{"compound": "first intermediate in the aqueous cleavage of the Si-O bond of Si(OH)2-O in the ring Si(OH)2O(SiH2O)3 (a cluster model of SiO2) by H2PO4⁻", "system": "3 further explicit waters, etchant at 1 mol/L, associative path; at this point: adduct", "method": "ωB97M-V/SMD//B3LYP-D4", "Si–O(leaving group) Wiberg bond index": 0.65, "central Si atomic charge (IAO) [e]": 1.86, "partial charge on the leaving oxygen from intrinsic atomic orbital analysis [e]": -1.01}